Within LDA, the (110) surface of W3Cr (Fm-3m) (6.5 Å film) (remark: doubtful: it includes the strain energy of another functional's geometry) is found to have an E<sub>surf</sub> of 3.67 J/m2.
Within AM05, a (110)-oriented Ti<sub>4</sub>TaAl<sub>5</sub> surface (P4/mmm) (7.9 Å film) (remark: doubtful: it includes the strain energy of another functional's geometry) is found to have an E<sub>surf</sub> of 2.00 J/m2.
Within HSE06, a (010)-oriented PtNi<sub>2</sub> surface (C2/m) (7.3 Å film) (remark: doubtful: it includes the strain energy of another functional's geometry) is found to have an E<sub>surf</sub> of 1.73 J/m2.
Within HSE06, a (101)-oriented Ba<sub>2</sub>LaRh surface (P4/nmm) (8.0 Å film) (remark: doubtful: it includes the strain energy of another functional's geometry) is found to have an E<sub>surf</sub> of 0.53 J/m2.
a (101)-oriented RuAl<sub>8</sub> surface (I4/mmm) (14.2 Å film) was studied in LDA (remark: doubtful: it includes the strain energy of another functional's geometry), where its E<sub>surf</sub> equals 1.26 J/m2.
a (001)-oriented VW<sub>2</sub> surface (I4/mmm) (9.2 Å film) was studied in PET-OMat-S (machine-learned potential), where its E<sub>surf</sub> equals 3.91 J/m2.
Within PBEsol, a (110)-oriented ordered SnSe<sub>0.25</sub>Te<sub>0.75</sub> surface (P2/c) (11.1 Å film) is found to have an E<sub>surf</sub> of 0.30 J/m2.
The (11-20) surface of PdTe (R3m) (16.6 Å film) was studied in PBEsol, where its E<sub>surf</sub> equals 0.56 J/m2.
Within SCAN+rVV10, the (110) surface of Li2CaGe (Fm-3m) (11.6 Å film) (remark: doubtful: it includes the strain energy of another functional's geometry) is found to have an E<sub>surf</sub> of 0.90 J/m2.
Within vdW-DF, a (110)-oriented IrPdSi<sub>2</sub> surface (Pmc2<sub>1</sub>) (9.0 Å film) (remark: doubtful: it includes the strain energy of another functional's geometry) is found to have an E<sub>surf</sub> of 1.56 J/m2.
Within MACE-MPA-0 (machine-learned potential), the (100) surface of PtPd6Au2 (C2/m) (8.3 Å film) is found to have an E<sub>surf</sub> of 1.45 J/m2.
a (110)-oriented PbS<sub>2</sub> surface (Pa-3) (9.7 Å film) was studied in r²SCAN, where its E<sub>surf</sub> equals 0.29 J/m2.
Within PBEsol, a (001)-oriented Ca<sub>2</sub>MnN<sub>3</sub> surface (P-1) (5.8 Å film) is found to have an E<sub>surf</sub> of 1.06 J/m2.
Within HSE12s, a (010)-oriented SrLaGa<sub>2</sub> surface (P2<sub>1</sub>/m) (8.7 Å film) (remark: doubtful: it includes the strain energy of another functional's geometry) is found to have an E<sub>surf</sub> of 0.88 J/m2.
a (010)-oriented Ag<sub>2</sub>SnTe<sub>3</sub> surface (Fdd2) (6.8 Å film) was studied in r²SCAN (remark: doubtful: it includes the strain energy of another functional's geometry), where its E<sub>surf</sub> equals 0.30 J/m2.
Within PET-OMat-S (machine-learned potential), the (11-20) surface of FePt2Ni2 (R3m) (6.6 Å film) is found to have an E<sub>surf</sub> of 2.21 J/m2.
a (001)-oriented Ta<sub>2</sub>WC<sub>3</sub> surface (I4/mmm) (19.8 Å film) was studied in LDA (VWN) (remark: doubtful: it includes the strain energy of another functional's geometry), where its E<sub>surf</sub> equals 1.72 J/m2.
Within PET-MAD-S 1.6 (machine-learned potential), a (10-10)-oriented ThNF surface (R-3m) (3.4 Å film) is found to have an E<sub>surf</sub> of 1.20 J/m2.
Within MACE-MPA-0+D3(BJ) (machine-learned potential), the (010) surface of YBiO4 (C2/c) (5.5 Å film) is found to have an E<sub>surf</sub> of 1.41 J/m2.
The (110) surface of MgTaNi2 (P4/mmm) (6.5 Å film) was studied in PBEsol, where its E<sub>surf</sub> equals 1.85 J/m2.
Within r²SCAN+rVV10, the (11-20) surface of Sr2Zn2GeSn (P-6m2) (4.5 Å film) is found to have an E<sub>surf</sub> of 0.95 J/m2.
a (110)-oriented TiAuAl surface (I4mm) (6.2 Å film) was studied in r²SCAN+rVV10 (remark: doubtful: it includes the strain energy of another functional's geometry), where its E<sub>surf</sub> equals 1.77 J/m2.
Within HSE03, the (001) surface of Nb6Mo5Ge (Immm) (20.3 Å film) (remark: doubtful: it includes the strain energy of another functional's geometry) is found to have an E<sub>surf</sub> of 3.05 J/m2.
a (100)-oriented BaIn<sub>2</sub>Ga<sub>2</sub> surface (I4/mmm) (9.5 Å film) was studied in MACE-MPA-0 (machine-learned potential), where its E<sub>surf</sub> equals 0.49 J/m2.